According to r2SCAN, HfFeSi [#62] has a shear modulus of 104 GPa, a Young's modulus (Y) of 259 GPa, a negative ratio of transverse to axial strain of 0.24, a ρ_calc of 9.75 g cm⁻³, a bulk modulus −V(∂P/∂V) of 166 GPa and an elastic anisotropy index Aᵁ of 0.64.
According to r2SCAN + spin-orbit coupling, Cs2CaGeI6 [#123] has a spin splitting ΔEVB of 0.00 meV, a valence-band spin-splitting strength αv of 0.00 eV Å, a spin splitting ΔCB of 0.00 meV and a k-linear conduction-band spin-splitting coefficient of 0.00 eV Å.
At the r2SCAN level, Ca2PdF6 [#64] shows a conduction-band effective mass of 44.00 m₀.
At the r2SCAN+rVV10 level, Ni2RhSe6 [#12] shows a shear modulus of 30.0 GPa, a Young's modulus (Y) of 77.6 GPa, a negative ratio of transverse to axial strain of 0.29, a ρ_calc of 6.91 g cm⁻³, a bulk modulus −V(∂P/∂V) of 53.6 GPa and an elastic anisotropy index Aᵁ of 2.6.